crystal  system  method  remark  result
Pt_5 cluster supported on a WS2 monolayer  most stable structure located, not reacted with the substrate  rev-vdW-DF2  the same calculation in r2SCAN+rVV10 missed its lab check  energy gain per atom on clustering of isolated adatoms (positive if clustering is favorable) 1.13 eV; adatom detachment energy (one atom, final state an isolated adatom) 1.34 eV; energy per metal atom referenced to the bulk phase of the metal 1.99 eV; fragmentation energy, N → 3 + 2 atoms, both fragments adsorbed 2.84 eV
SiC (polytype 3C, space group F-43m, dopant N, Si-site dopant occupancy 6.25%, concentration 3.0×10²¹ cm⁻³)  neutral dopant in a 3m configuration, repeated periodically, cell clamped at the dopant-free r2SCAN lattice, SO coupling ignored  HSE06 on r2SCAN geometries  not checked against measurements; the valence band edge is ill-defined  theoretical mean energy of the majority-spin N p level in the gap (above the valence band edge) 1.00 eV; theoretical bottom of the majority-spin N p level in the gap (above the valence band edge) 0.63 eV; theoretical top of the majority-spin N p level in the gap (above the valence band edge) 1.18 eV; majority-spin N p gap-state occupancy 100 %; share on N of the majority-spin N p level in the gap 35 %
I_Al in Al(111) (site depth 2.4 Å)  I moves off-site on relaxation  r2SCAN+rVV10 on rescaled rev-vdW-DF2 geometries  the same calculation in rev-vdW-DF2 missed its lab check on pure metals; in this small cell a structure with slid planes lies lower  E_sub (I from HI(g) − ½H2(g), Al to Al(s)) 2.71 eV; E_seg (vs. equivalent site 4.7 Å deep, negative when this site is preferred) -0.28 eV
the gas-phase oxidative addition Rh(acac) + H2 → RhH2(acac)  acac: acetylacetonate  ωB97X-D3(BJ)  a ground state's spin is unsure  TS entropy at 298 K and 1 bar relative to separated reactants (singlet pathway, step 2 of 2) -119.8 J/(mol K); zero-point correction to the barrier measured from the separated reactants for step 2 of 2 on the singlet pathway 9.4 kJ mol⁻¹
the gas-phase oxidative addition W(CO)5 + SiH2Cl2 → WH(SiHCl2)(CO)5  -  ωB97X-D3(BJ)  -  ΔS‡ (298 K, 1 bar, singlet path, vs. separated reactants) -164.7 J/(mol K); ZPE contribution to ΔH‡ relative to the separated reactants on the singlet surface 2.0 kJ mol⁻¹
an O vacancy near the interface of orthorhombic HfO2(100) on amorphous SiO2  0.7 Å into the orthorhombic HfO2 from interface 1, total charge 0, reaction: among the atoms of the O vacancy + H2, a step that breaks O-Si and forms Hf-O and Hf-H  HSE06 hybrid DFT  one path at one site in one model; a more direct path may be much lower; the start was held apart, and is no minimum; a doubtful saddle; no saddle lies above both ends; not checked against measurements  barrier for the forward reaction 0.00 eV
amorphous In-Ga-Zn oxide (In:Ga:Zn = 2:1:2)  O atom (bonded to 2 In and 1 Zn; 3.60 Å from the defect) at an O vacancy holding one H (charge +1; as H on metal; the missing O was bonded to 2 In and 2 Zn; nearest metals In at 2.1 Å, In at 2.3 Å, Zn at 2.5 Å, Zn at 3.1 Å and In at 3.7 Å)  r2SCAN meta-GGA  not checked against measurements; a learned potential made the glass; without the cell's charged background, about 0.2 eV higher per unit of positive charge; with the core hole its sign may differ  O 1s XPS binding energy shift (initial-state approximation) referenced to the mean of all O sites in the defect-free film -0.45 eV; change in the atom's initial-state O 1s binding energy on introducing the defect 0.10 eV
amorphous In-Ga-Zn-O (In:Ga:Zn = 2:2:1)  O atom (bonded to 3 Ga; 3.47 Å from the defect) at interstitial H (charge -1; as a hydroxyl; nearest metals Ga at 2.7 Å, In at 2.7 Å, In at 2.8 Å, In at 2.9 Å and In at 3.1 Å)  r2SCAN meta-GGA  not checked against measurements; a learned potential made the glass; metals trap two of the electrons, and in HSE06 such forms are almost never as stable as charge +1; without the cell's charged background, about 0.2 eV higher per unit of positive charge; with the core hole its sign may differ  O 1s XPS binding energy shift (initial-state approximation) referenced to the mean of all O sites in the defect-free film 0.13 eV; change in the atom's initial-state O 1s binding energy on introducing the defect 0.13 eV
metal-insulator-metal stack (amorphous Al2O3, TiN(001) electrodes, O excess of 5.2 atoms/nm²)  Al atom (bonded to 4 O at 1.78 to 1.80 Å; 3.2 Å into the amorphous Al2O3 from the electrode's outer plane) in a stack  PBEsol ΔSCF on r2SCAN geometries  atoms' shifts narrowly missed their lab check; one small model of the interface; the stack has a lower, rebuilt form; the oxide's binding energies are probably too high  Al 2p core-electron binding energy (CEBE) from the Fermi level, with one-line calibration to experiment 74.18 eV
hydroxylated monoclinic HfO2(001) surface bearing 7.6 bridging OH/nm²  etch step HF(g) → F (on 1 Hf) + H (on 1 O) (HF splitting its H-F bond, starting over Hf and O), 1.06 nm² supercell  r2SCAN+rVV10  not checked against measurements; no saddle was found  activation barrier from the start of the path 0.00 eV
dehydrated a-SiO2 (1.4 free OH nm⁻², strained and exposed Si)  reaction PH2(tBu) → PH(tBu)* + H* (opening one of the surface's Si-O bonds; PH2(tBu) = (tert-butyl)phosphine), surface cell area 1.45 nm²  optB88-vdW//r2SCAN+rVV10  r2SCAN+rVV10 missed its lab check on barriers; one patch of a glass that a learned potential made; the slab has a lower form  ΔE‡ (from the adsorbed state) 1.38 eV; energy of the transition state with respect to the separated reactants 0.02 eV
a free-standing (-201) film of 2 cation layers cut from θ (C2/m) Al2O3  indexed on a 11.8 × 2.9 × 5.6 Å cell, bare  r2SCAN+rVV10  not checked against measurements  energy of the crystal that it was cut from relative to the bulk α (corundum, R-3c) phase 76.9 meV per cation
Mo(110)/a-SiO2/Mo(110) MIM structure with 1.8 added oxygen atoms per nm²  O atom (bonded to 2 Si at 1.62 to 1.63 Å with an angle of 126°; 4.2 Å into the amorphous SiO2 from the electrode's outer plane) in a stack  PBEsol ΔSCF on r2SCAN geometries  atoms' shifts narrowly missed their lab check; one small model of the interface; the stack has a lower, rebuilt form; the shift's zero is unsure by a few tenths of an eV  O 1s binding energy shift relative to the average in amorphous SiO2 at 3 to 5.5 Å from the metal 0.08 eV; initial-state part of the O 1s XPS chemical shift, measured from the mean peak position 3–5.5 Å away from the metal in the amorphous SiO2 -0.28 eV; final-state contribution to the O 1s core-level shift relative to the mean line in amorphous SiO2 3 to 5.5 Å from the metal 0.36 eV
amorphous InGaZnO4 quenched at 270 K/ps  O atom (bonded to 1 In and 2 Ga; 3.30 Å from the defect) at an O vacancy holding two H (charge 0; as two H on metals; the missing O was bonded to 2 In and 2 Ga; nearest metals Ga at 1.8 Å, In at 2.1 Å, Ga at 2.4 Å, In at 2.5 Å and In at 3.6 Å)  r2SCAN meta-GGA  not checked against measurements; a learned potential made the glass; with the core hole its sign may differ  O 1s XPS binding energy shift (initial-state approximation) referenced to the mean of all O sites in the defect-free film 0.15 eV; change in the atom's initial-state O 1s binding energy on introducing the defect 0.03 eV
gaseous SnH(OMe)3  name: hydridotrimethoxotin  ωB97M-V//ωB97X-D3(BJ)  -  tin 5p content of the orbital containing the added electron in the relaxed negative ion 36 %; oxygen 2p content of the orbital containing the added electron in the relaxed negative ion 28 %; tin 5s content of the orbital containing the added electron in the relaxed negative ion 23 %; hydrogen 1s content of the orbital containing the added electron in the relaxed negative ion 5 %; r.m.s. radius of the attached electron's orbital in the geometry-optimised anion 2.0 Å
Sn on the Si sublattice at the (011) twin in C54 TiSi2  areal solute density 0.88 atoms/nm², lattice parameters ordered a < b < c  r2SCAN meta-GGA  not checked against measurements  minimum E_seg with respect to an equivalent bulk TiSi2 site (negative if bound) -0.11 eV
Co_Pt in free-standing monolayer 1T-PtSe2  -  r2SCAN+rVV10  -  ground-state charge for electron chemical potential at midgap -1 e
electron attachment to an isolated Ta(NH2)4 molecule with dissociation into neutral Ta(NH2)3 and the NH2⁻ anion  -  PBE0-D3(BJ)//ωB97X-D3(BJ)  not checked against measurements  minimum energy thermochemically required for the reaction at 0 K 3.46 eV
clean W(110)  reaction HfCp2Cl2 → C10H9Cl2Hf* + H* (by C-H scission; HfCp2Cl2 = dichlorobis(cyclopentadienyl)hafnium) at a full inhibitor layer of acetic acid (bound by AcOH → C2H3O2* + ½ H2; 7.4 per nm²), less one molecule per cell,, surface cell area 1.48 nm²  optB88-vdW//r2SCAN+rVV10  not checked against measurements; from a constrained structure, not a true saddle  energy of the transition state with respect to the separated reactants 3.99 eV; ΔE‡ (from the adsorbed state) 4.55 eV; change in transition-state energy due to the inhibitor (inhibited − uninhibited, most favorable site on each) 5.53 eV
O impurity at the (10-12) symmetric tilt boundary with [1-210] tilt axis in hexagonal close-packed Ru  area per solute atom of 0.69 nm²  DFT (PBEsol)  the same calculation in r2SCAN missed its lab check  E_seg at the most stable segregation site, relative to an interstitial site in bulk Ru (negative if bound) -1.31 eV
loss of one Cl atom from adsorbed Ti(NH)Cl to the N/Ti-terminated TiN(100) surface, leaving Ti(NH)* and Cl*  -  r2SCAN+rVV10//rev-vdW-DF2  the same calculation in rev-vdW-DF2 missed its lab check  activation barrier relative to the adsorbed reactant 1.54 eV
wurtzite AlN with Zn on 8.33% of the cation sites and Ti on 8.33% of the cation sites  (0001) film at +1% biaxial strain, one quasi-random Al40Zn4Ti4N48 cell  r2SCAN+rVV10  -  mean basal-plane Born effective charge of N (⊥ c) -2.60 e; average cc component of the Born effective charge tensor of N -2.82 e
Re(0001) with 3.8×10¹⁴ Cl/cm² on its terrace  etch step *ReCl4 + *Cl → ReCl5(g) (the Re is an adatom, and takes Cl from the terrace), 1.05 nm² supercell  r2SCAN+rVV10  not checked against measurements  ΔE to the adsorbed final state, prior to desorption 0.51 eV
clean Mo(110)  surface Mo atom (bonded to 10 Mo, and to N of the adsorbate; level with the adsorbate-free surface's top heavy atom) beside intact adsorbed trisilylamine, coverage 0.89 × 10¹⁴ cm⁻²  r2SCAN+rVV10  partly dissociated, with a bond stretched by over 18%; at best metastable, as a reacted form is lower  shortest Mo–Mo bond length 2.64 Å; largest bond length d(Mo–Mo) 3.11 Å; Mo–N bond length to the adsorbate 2.27 Å